Computed values

Within r2SCANh, Mg₃₂GeC₁₅ in Im3̄m is found to have a ΔH_f of 0.17 eV atom⁻¹.
Bi₄Se₅S in C2/m was studied in r2SCAN+rVV10, where its ΔH_f equals -0.35 eV atom⁻¹.